Simulation summary

GGA-PBEsol predicts that a cluster of 6 Zn atoms on the clean β-Mo2N(001) surface (lowest in energy among the flat-lying isomers) has a minimum Zn–Zn distance within the cluster of 2.85 Å, a d_min to surface N of 2.09 Å, a net Bader charge of the cluster of -0.26 e, a net spin magnetization of the cluster by Hirshfeld partitioning of 0.0 μ_B and a binding energy of the cluster to the surface, relative to the free cluster in the same frozen geometry (positive if bound) of 10.07 eV.
r2SCAN+rVV10 gives 3-atom Zn cluster on the clean buckled-dimer Si(100)-p(2×2) surface (lowest in energy among the flat-lying isomers) (remark: may include a change of the surface itself) a minimum Zn–Zn distance within the cluster of 2.47 Å, a d_min to surface Si of 2.35 Å, a net Bader charge of the cluster of 0.49 e, a net spin magnetization of the cluster by Hirshfeld partitioning of 0.0 μ_B and a binding energy of the cluster to the surface, relative to the free cluster in the same frozen geometry (positive if bound) of 4.51 eV.
r2SCAN+rVV10 gives the Zn_6 cluster on the clean wurtzite ZnO(10-10) surface (minimum-energy piled-up or vertical arrangement) a minimum Zn–Zn distance within the cluster of 2.39 Å, a d_min to surface O of 1.93 Å, a net Bader charge of the cluster of 1.28 e, a net spin magnetization of the cluster by Hirshfeld partitioning of 0.0 μ_B and a binding energy of the cluster to the surface, relative to the free cluster in the same frozen geometry (positive if bound) of 6.08 eV.
r2SCAN+rVV10 predicts that a cluster of 4 Zn atoms on Ru(0001) precovered with 0.25 ML of O at hcp sites in a (2×2) pattern (lowest in energy among the flat-lying isomers) (remark: the slab's magnetism may be an artefact) has a minimum Zn–Zn distance within the cluster of 2.51 Å, a d_min to surface Ru of 2.51 Å, a net Bader charge of the cluster of 1.01 e, a net spin magnetization of the cluster by Hirshfeld partitioning of 0.0 μ_B and a binding energy of the cluster to the surface, relative to the free cluster in the same frozen geometry (positive if bound) of 6.58 eV.
r2SCAN+rVV10 gives Zn4 cluster adsorbed on clean GaN(10-10) (lowest in energy among the flat-lying isomers) a minimum Zn–Zn distance within the cluster of 2.44 Å, a d_min to surface N of 1.92 Å, a net Bader charge of the cluster of 1.01 e, a net spin magnetization of the cluster by Hirshfeld partitioning of 0.0 μ_B and a binding energy of the cluster to the surface, relative to the free cluster in the same frozen geometry (positive if bound) of 5.27 eV.
r2SCAN+rVV10 predicts that the Zn_3 cluster on a 1T-SnS2 monolayer (lowest in energy among the flat-lying isomers) (remark: the flat form isn't level) has a minimum Zn–Zn distance within the cluster of 2.37 Å, a d_min to surface S of 2.38 Å, a net Bader charge of the cluster of 1.20 e, a net spin magnetization of the cluster by Hirshfeld partitioning of 0.0 μ_B and a binding energy of the cluster to the surface, relative to the free cluster in the same frozen geometry (positive if bound) of 2.61 eV.
r2SCAN+rVV10 predicts that a 2-atom Zn cluster on bare rutile TiO2(110) (lowest flat-lying form) (remark: depends on the slab's thickness) has a minimum Zn–Zn distance within the cluster of 2.50 Å, a d_min to surface O of 1.93 Å, a net Bader charge of the cluster of 1.41 e, a net spin magnetization of the cluster by Hirshfeld partitioning of 0.0 μ_B and a binding energy of the cluster to the surface, relative to the free cluster in the same frozen geometry (positive if bound) of 1.84 eV.